Calculated properties

reaction CoCl₂(NH₂)(g) + e⁻ → CoCl(NH₂)⁻(g) + Cl(g) | ωB97M-V//ωB97X-D3(BJ) (remark: not checked against measurements) | thermochemical threshold Eth(0 K) 0.39 eV
Cl-terminated Si(100)-(2×1), one Cl per dimer atom, etch step (*Si)2(*SiCl)Si• + IF5(g) → (*Si)2(*SiCl)SiF + IF4(g) (the dangling bond taking F from IF5), A = 1.18 nm² per surface cell | RPBE//r2SCAN+rVV10 (remark: not checked against measurements; its electronic state is in doubt) | energy of the adsorbed products relative to the separated reactants, before desorption -1.85 eV | energy change on desorption of the gaseous product -0.09 eV
low-density amorphous InGaZnO₄ (5.53 g/cm³), Ga atom (bonded to 4 O; 3.68 Å from the defect) at an O vacancy holding two H (charge 0; as two H on metals; the missing O was bonded to 2 In, 1 Ga and 1 Zn; nearest metals Ga at 1.7 Å, Zn at 2.1 Å, In at 2.5 Å, In at 2.8 Å and Ga at 2.9 Å) | r²SCAN (remark: not checked against measurements; a learned potential made the glass; with the core hole its sign may differ) | initial-state Ga 1s binding energy relative to the average for gallium in the defect-free film 0.01 eV | initial-state contribution to the Ga 1s binding energy shift, referenced to the same atom with no defect present -0.14 eV
bare monoclinic WO3(001), ordered monolayer of the phosphonic acid C6H7O3P (R-PO(OH)2 → RPO3H* + H*, R = phenyl, H* on a surface anion), 1.84 molecules per nm², 1 per cell | BEEF-vdW on rev-vdW-DF2 geometries (remark: this kind of calculation missed its lab check; such changes were mostly too negative; protons moved, so the layer isn't quite the equation's product) | coating-induced work function change Δφ from the vacuum level shift under flat-band conditions -1.25 eV